## Li3ScTiV3Co5Ge5 (Imm2)
r2SCAN+rVV10 results
formation energy: -0.41 eV/atom

## Sn2MgCaO6 (R3)
HSE results
calculated least direct gap: 4.72 eV
calculated band gap with spin-orbit coupling: 4.46 eV

## CdAgCsTe2 (1 0 0) surface (Pnma)
r2SCAN+rVV10 results
surface energy: 0.36 J/m2

## orthorhombic TiCaO3
r2SCANh results
remark: without LO-TO splitting
highest zone-center phonon frequency: 832 cm-1

## Co4FeMn (P3m1)
r²SCAN results
net magnetic moment: 2.30 μB/atom

## Sc3B3N (P-3m1), no spin
r²SCAN results
volume: 11.5 Å³/atom

## NaAlC2N4 (Pnma)
PBE0 results
band gap by PBE0: 6.25 eV

## Zn3Cu3Nd2Ge3 (11-20) surface (P-62m)
r²SCAN results
surface energy: 1.22 J/m2

## CuAuSc2S4 (Pmc21)
r2SCANh results
formation energy: -1.43 eV/atom

## ordered In0.5Ga0.5S (1 0 2) surface (P2/m)
r2SCAN+rVV10 results
surface energy: 0.65 J/m2

## Al2BeO4 (R-3)
r²SCAN results
calculated band gap: 5.51 eV
experiment: Al2BeO4 (chrysoberyl, Pnma): band gap 9.0 eV (single crystal)

## RuIr2 (P63/mmc)
r2SCAN+rVV10 results
density: 19.39 g/cm³
energy above competing phases: 24 meV/atom
cohesive energy: 7.31 eV/atom
states at Fermi level: 0.85 per eV per atom